DFT results

Calculations on BaSrMo2O8 (space group I-4) with GGA-PBEsol yield a volume of 15.4 Å³/atom.